DFT results

[r²SCAN+rVV10] Ru(0001) with a quarter monolayer of atomic oxygen adsorbed at hcp hollows in a (2×2) arrangement, surface Ru atom (bonded to H and 9 Ru; 1.2 Å below the adsorbate-free surface's top heavy atom; one of 3 alike) beside intact adsorbed Al(NMe2)3, adsorbed at an areal density of 0.99/nm²: ruthenium–hydrogen bond length = 1.92 Å, lower end of the Ru–Ru bond-length range = 2.57 Å, longest Ru–Ru bond = 2.71 Å